Computed values

| compound | system | theory | result |
|---|---|---|---|
| the first transition state in the aqueous cleavage of the Si-N bond of Si(NH2)2(OH)-NHSiH3 (a cluster model of silicon nitride) by F⁻ | no further explicit waters, etchant at 1 mol/L, associative path; at this point: Si-F forms | B3LYP-D4/C-PCM | internuclear distance of the scissile Si–N bond to the leaving group 1.740 angstrom; absolute value of the imaginary frequency 170 cm⁻¹; r(Si–F, forming) 2.320 angstrom; angle between the incoming and leaving groups at the reaction center 80 degrees |
| third intermediate of the wet etch of Si₃N₄ by aqueous HF2⁻, for cleavage of the Si-N bond of the cluster SiF3-NHSi(NH2)3 | 3 further explicit waters, etchant at 1 mol/L, associative path; at this point: adduct | B3LYP-D4/C-PCM | internuclear distance of the scissile Si–N bond to the leaving group 1.976 angstrom |